Calculated properties

According to r2SCAN, Ni5InSi in P4/mmm has an electrons per atom (filled shells, Si 3p) of 3.2 and a band centre from the Fermi level (filled shells, Si 3p) of -4.11 eV.

At the r2SCAN+rVV10 shifted to the HSE06 gap level, K2NaNpSe4 in P2/m shows a refractive index at 589 nm (at 48° from a) of 2.18, a refractive index at 589 nm (along b) of 2.23 and a refractive index at 589 nm (at 30° from c) of 2.67.